Computed values

GFN1-xTB (tight binding) run on C (carbon), 2D sheet, +1.2% in-plane biaxial strain finished: energy relative to the unstrained structure = 10.93 meV per atom, mean in-plane stress (σ_xx + σ_yy)/2 (negative in compression) = 5.423 N/m
GFN1-xTB (tight binding) run on WS2 (tungsten disulfide), 2D sheet, uniaxial strain ε_xx = +1%, x ∥ shortest lattice vector finished: energy relative to the unstrained structure = 1.009 meV per atom, uniaxial membrane stress (negative in compression) = 1.074 N/m
SevenNet-l3i5 (machine-learned potential) run on TaNbO5 (space group P2/m, no. 10), -2.25% [010] uniaxial strain, lateral dimensions fixed finished: energy relative to the unstrained structure = 3.673 meV per atom, uniaxial tensile stress (negative in compression) = -2.817 GPa
PET-OMAD-S (machine-learned potential) run on Y2ScInN4 (space group Cm), +1% biaxial strain in the (001) plane finished: energy relative to the unstrained structure = 2.525 meV per atom, average in-plane normal stress (+ tensile, − compressive) = 3.033 GPa
GFN1-xTB (tight binding) run on MoSe2 (molybdenum diselenide), 2D sheet, in-plane uniaxial ε = +1.2%, ⊥ shortest lattice translation finished: energy relative to the unstrained structure = 1.060 meV per atom, uniaxial membrane stress (negative in compression) = 0.851 N/m
PBEsol run on TiSiC2 (space group R3m, no. 160), +3.6% [0001] uniaxial strain, lateral dimensions fixed (remark: doubtful) finished: energy relative to the unstrained structure = 16.41 meV per atom
PET-OMat-S+D3(BJ) (machine-learned potential) run on La3NbO7 (space group Cmcm, no. 63), +2% equibiaxial strain in (001) finished: energy relative to the unstrained structure = 8.987 meV per atom, average in-plane normal stress (+ tensile, − compressive) = 4.617 GPa
rVV10 run on PbSe, sheet, +1% uniaxial strain in its plane, at right angles to a shortest lattice vector, other dimensions held finished: energy relative to the unstrained structure = 0.618 meV per atom, uniaxial membrane stress (negative in compression) = 0.482 N/m